1. Rb₂LiVS₄ (Fddd, #70): G0W0@HSE06 lowest direct HSE06+G0W0 bandgap 3.46 eV, excess of the smallest direct quasiparticle bandgap over the fundamental one in one-shot GW from HSE06 0.00 eV
2. Ba₂BeH₆ (C2, #5), start: HSE06: G0W0@HSE06 lowest direct HSE06+G0W0 bandgap 5.68 eV, excess of the smallest direct quasiparticle bandgap over the fundamental one in one-shot GW from HSE06 0.53 eV
3. ReIrGa2Al2 (F222), start: HSE06: G0W0@HSE06 lowest direct HSE06+G0W0 bandgap 1.96 eV, excess of the smallest direct quasiparticle bandgap over the fundamental one in one-shot GW from HSE06 0.67 eV
4. CdInAlTe₄ (I4̄, #82), start: HSE06: G0W0@HSE06 lowest direct HSE06+G0W0 bandgap 2.58 eV, excess of the smallest direct quasiparticle bandgap over the fundamental one in one-shot GW from HSE06 0.00 eV
5. KMgP (P4/nmm, #129), start: HSE06: G0W0@HSE06 lowest direct HSE06+G0W0 bandgap 3.09 eV, excess of the smallest direct quasiparticle bandgap over the fundamental one in one-shot GW from HSE06 0.05 eV
6. SrHI (P4/nmm, #129), start: HSE06: G0W0@HSE06 lowest direct HSE06+G0W0 bandgap 5.89 eV, excess of the smallest direct quasiparticle bandgap over the fundamental one in one-shot GW from HSE06 0.26 eV
7. AuInTe₂ (Ibam, #72), start: HSE06: G0W0@HSE06 lowest direct HSE06+G0W0 bandgap 1.64 eV, excess of the smallest direct quasiparticle bandgap over the fundamental one in one-shot GW from HSE06 0.00 eV
8. Rb₇Br₉ (P2/m, #10), start: HSE06: G0W0@HSE06 lowest direct HSE06+G0W0 bandgap 4.92 eV, excess of the smallest direct quasiparticle bandgap over the fundamental one in one-shot GW from HSE06 0.13 eV
9. CsH₃ (R3m, #160), start: HSE06: G0W0@HSE06 lowest direct HSE06+G0W0 bandgap 5.87 eV, excess of the smallest direct quasiparticle bandgap over the fundamental one in one-shot GW from HSE06 0.01 eV
10. SrCaPb (Pnma, #62), start: HSE06: G0W0@HSE06 lowest direct HSE06+G0W0 bandgap 0.80 eV, excess of the smallest direct quasiparticle bandgap over the fundamental one in one-shot GW from HSE06 0.00 eV
11. BaBiF6 (C2): G0W0@HSE06 lowest direct HSE06+G0W0 bandgap 4.14 eV, excess of the smallest direct quasiparticle bandgap over the fundamental one in one-shot GW from HSE06 0.00 eV
12. rhombohedral Bi₂Te₃ (R3̄m, #166), start: HSE06: G0W0@HSE06 lowest direct HSE06+G0W0 bandgap 0.93 eV, excess of the smallest direct quasiparticle bandgap over the fundamental one in one-shot GW from HSE06 0.00 eV [measured: smallest direct gap 0.18 eV]
13. RuPS (P2₁/c, #14), start: HSE06: G0W0@HSE06 lowest direct HSE06+G0W0 bandgap 2.16 eV, excess of the smallest direct quasiparticle bandgap over the fundamental one in one-shot GW from HSE06 0.12 eV
14. Cs₅H₂₃ (P3, #143), start: HSE06: G0W0@HSE06 lowest direct HSE06+G0W0 bandgap 5.45 eV, excess of the smallest direct quasiparticle bandgap over the fundamental one in one-shot GW from HSE06 0.00 eV
15. CsAuSe (Cmcm, #63): G0W0@HSE06 lowest direct HSE06+G0W0 bandgap 3.82 eV, excess of the smallest direct quasiparticle bandgap over the fundamental one in one-shot GW from HSE06 0.30 eV
16. K3O(OH) (R3c), start: HSE06: G0W0@HSE06 lowest direct HSE06+G0W0 bandgap 4.48 eV, excess of the smallest direct quasiparticle bandgap over the fundamental one in one-shot GW from HSE06 0.00 eV
17. Rb₃ZnP₂H (Cm, #8), start: HSE06: G0W0@HSE06 lowest direct HSE06+G0W0 bandgap 2.85 eV, excess of the smallest direct quasiparticle bandgap over the fundamental one in one-shot GW from HSE06 0.41 eV
18. Cs₂Sn₂O₃ (R3̄m, #166), start: HSE06: G0W0@HSE06 lowest direct HSE06+G0W0 bandgap 2.54 eV, excess of the smallest direct quasiparticle bandgap over the fundamental one in one-shot GW from HSE06 0.00 eV
19. SrCaMg₂Si₂ (P4mm, #99), start: HSE06: G0W0@HSE06 lowest direct HSE06+G0W0 bandgap 0.56 eV, excess of the smallest direct quasiparticle bandgap over the fundamental one in one-shot GW from HSE06 0.01 eV
20. BaPtF₆ (R3̄, #148): G0W0@HSE06 lowest direct HSE06+G0W0 bandgap 7.45 eV, excess of the smallest direct quasiparticle bandgap over the fundamental one in one-shot GW from HSE06 0.03 eV
21. orthorhombic SrH₂, start: HSE06: G0W0@HSE06 lowest direct HSE06+G0W0 bandgap 6.33 eV, excess of the smallest direct quasiparticle bandgap over the fundamental one in one-shot GW from HSE06 0.77 eV
22. CsLaHgS₃ (Cmcm, #63), start: HSE06: G0W0@HSE06 lowest direct HSE06+G0W0 bandgap 3.54 eV, excess of the smallest direct quasiparticle bandgap over the fundamental one in one-shot GW from HSE06 0.00 eV
23. TlIO4 (I41/a): G0W0@HSE06 lowest direct HSE06+G0W0 bandgap 4.82 eV, excess of the smallest direct quasiparticle bandgap over the fundamental one in one-shot GW from HSE06 0.11 eV
24. K₂AgBi (Cmcm, #63), start: HSE06: G0W0@HSE06 lowest direct HSE06+G0W0 bandgap 2.09 eV, excess of the smallest direct quasiparticle bandgap over the fundamental one in one-shot GW from HSE06 0.28 eV
25. KMgH3 (Pm-3m), start: HSE06: G0W0@HSE06 lowest direct HSE06+G0W0 bandgap 7.64 eV, excess of the smallest direct quasiparticle bandgap over the fundamental one in one-shot GW from HSE06 2.23 eV
26. K3P7 (R3m), start: HSE06: G0W0@HSE06 lowest direct HSE06+G0W0 bandgap 3.88 eV, excess of the smallest direct quasiparticle bandgap over the fundamental one in one-shot GW from HSE06 0.14 eV
27. RbHSe (P4/nmm, #129), start: HSE06: G0W0@HSE06 lowest direct HSE06+G0W0 bandgap 5.24 eV, excess of the smallest direct quasiparticle bandgap over the fundamental one in one-shot GW from HSE06 0.33 eV